With GGA-PBE, we obtain for a neutral Ag-on-Na antisite (AgNa) (site 1 of 2) in Na3AgS2 in Ibam, #72 (24 atoms/cell) a calculated maximum gap around the Fermi energy of 1.911 eV and a calculated E_LUMO − E_HOMO of 1.911 eV.
Calculations on substitutional Ga on the Ge site (GaGe) (site 4 of 6) in Ge6STe5 in P1, #1 (1/12 substitution) with AM05 yield a calculated maximum gap around the Fermi energy of 0.219 eV and a calculated E_LUMO − E_HOMO of 0.000 eV.
As measured, undoped ZrO2 (phase not stated) has a band gap of 5.8 eV (indirect). With GGA-PBEsol, we obtain for substitutional N on the O site (NO) in rutile-type ZrO2 in P42/mnm, #136 (1/16 substitution) a calculated maximum gap around the Fermi energy of 2.592 eV and a calculated E_LUMO − E_HOMO of 0.572 eV.
Calculations on substitutional N on the O site (NO) (3-fold site) in MgPbSn2O6 in R3, #146 (1/18 substitution) with PBE0 (remark: doubtful) yield a calculated maximum gap around the Fermi energy of 1.900 eV.